Computed values

When the reaction CoCp(CO)2 → Co(C5H5)(CO)* + CO (CoCp(CO)2 = dicarbonyl(cyclopentadienyl)cobalt) at a full inhibitor layer of bis(dimethylamino)dimethylsilane (bound by SiMe2(NMe2)2 + H* → SiC4H12N* + C2H7N; 2.1 per nm²) on amorphous SiO2 with 4.1 OH per nm² (1.45 nm² cell) is calculated with r2SCAN+rVV10 (remark: its electronic state is in doubt; one patch of a glass that a learned potential made; the slab has a lower form), the partial charge of the reacting O atom at the transition state from Bader analysis is -1.42 e, the partial charge of the reacting Co atom at the transition state from Bader analysis is 0.80 e and the partial charge of the reacting C atom at the transition state from Bader analysis is 1.06 e.
When the reaction O-[C2H6ClSi]* + HfCl4 → O-HfCl3* + [C2H6ClSi]Cl at a full inhibitor layer of dichlorodimethylsilane (bound by SiMe2Cl2 + H* → SiC2H6Cl* + HCl; 3.3 per nm²), less one molecule per cell, on OH-terminated amorphous HfO₂ (6.7 OH nm⁻²) (cell footprint 1.19 nm²) is calculated with r2SCAN+rVV10 (remark: an unconfirmed saddle; one patch of a glass that a learned potential made), the partial charge of the reacting O atom at the transition state from Bader analysis is -1.33 e, the partial charge of the reacting Si atom at the transition state from Bader analysis is 2.91 e, the partial charge of the reacting Hf atom at the transition state from Bader analysis is 2.54 e and the partial charge of the reacting Cl atom at the transition state from Bader analysis is -0.76 e.